First-principles data

Within r²SCAN+rVV10, a (11-1) slab of sodium zinc sulfide (Na2Zn2S3) in C2/c, #15 is found to have a surface energy of 0.6 J/m².

A (12-1) slab of zinc palladium oxide (Zn15PdO16) in P1, #1 was studied in r2SCAN meta-GGA, where its surface energy equals 1.0 J/m².

Within r2SCAN meta-GGA, the (011) surface of La3HgO2 in Immm is found to have a surface energy of 0.8 J/m².

A (010) slab of scandium indium selenide (ScInSe3) in Cmc21, #36 was studied in r²SCAN+rVV10, where its surface energy equals 0.1 J/m².

A (311) slab of TiSi26C27 in F-43m, #216 was studied in r2SCAN meta-GGA (remark: may be polar), where its surface energy equals 3.8 J/m².

A (100) slab of Sr-Pd-Sn compound SrPdSn3 in I4mm, #107 was studied in r2SCAN meta-GGA, where its surface energy equals 0.6 J/m².

Within r²SCAN+rVV10, the (10-12) surface of BiSc4Te3 in P-6m2 is found to have a surface energy of 1.0 J/m².

A (101) slab of calcium aluminum oxide (Ca3Al2O6) in I4/mmm, #139 was studied in r2SCAN meta-GGA, where its surface energy equals 1.1 J/m².